According to LAK on r2SCAN geometries, an O atom (neighbours Ga at 2.01 Å (which has 5 O), In at 2.09 Å (3 O), In at 2.23 Å (6 O), In at 2.49 Å (6 O); 3.33 Å from the defect) at an O vacancy holding one H (charge 0; as H on metal; the missing O was bonded to 2 In and 1 Ga; nearest metals Ga at 1.6 Å, In at 1.8 Å, In at 3.2 Å, Ga at 3.2 Å and Zn at 3.5 Å) in amorphous oxide with a metal composition of In:Ga:Zn = 2:1:2 (remark: a learned potential made the glass; this form is never the stable one in HSE06) has a l = 0 component of the spin population in the atom's PAW augmentation sphere of 0.004 electrons and a l = 1 projected spin population in the atom's PAW augmentation sphere of 0.051 electrons.